[PBE+D3] BaCaMg4P4 (P2/m), +1% biaxial strain in the (100) plane: hole mass (harmonic mean over directions) = 0.304 m_e
[DFT (PBE)] rhombohedral Li2 N8 Pd3 S1 (R-3m, rhombohedral): calculated band gap = 0.00 eV
[DFT (PBE)] Ag2ZnO2 (P21/c), +1% biaxial strain in the (100) plane: lattice constant a = 8.252 Å, lattice constant b = 5.825 Å, lattice constant c = 6.295 Å, density = 6.873 g/cm³, mean distance to the nearest neighbour = 2.066 Å, shortest distance from O to its first shell of neighbours = 1.963 Å
[DFT (r2SCAN)] trigonal Mo1 N2 Ru1 (P3m1, trigonal): lattice constant a = 2.898 Å, lattice constant c = 11.19 Å, density = 9.180 g/cm³, mean distance to the nearest neighbour = 2.080 Å, shortest distance from N to its first shell of neighbours = 1.936 Å, longest distance from N to its first shell of neighbours = 2.297 Å